Within r²SCAN on r²SCAN+rVV10 geometries, a surface Ni atom (bonded to 6 Al and 4 Ni, and to Si of the adsorbate; 0.1 Å below the adsorbate-free surface's top heavy atom) beside reacted SiH(NMe2)3 (split into C6H18N3Si (on Al and Ni) and H (on Ni)) on bare NiAl(110) surface (coverage 1.08 per nm²) (remark: other products may be lower) is found to have a net Bader charge of the nickel atom in the ground state of -1.96 e and a Bader atomic charge q(Ni) in the core-hole final state, hole charge counted of -1.16 e.
Within r²SCAN on r²SCAN+rVV10 geometries, a surface Ni atom (bonded to H and 4 Si, and to Ge of the adsorbate; 0.3 Å above the adsorbate-free surface's top heavy atom) beside intact adsorbed GeH4 on clean (010)-oriented NiSi surface (Pnma convention, b shorter than a and c) (coverage 0.89 per nm²) (remark: the thin slab distorts; the surface is metastable, as it has a lower form; partly dissociated, with a bond stretched by over 18%; at best metastable, as a reacted form is lower) is found to have a net Bader charge of the nickel atom in the ground state of -0.41 e and a Bader atomic charge q(Ni) in the core-hole final state, hole charge counted of -0.06 e.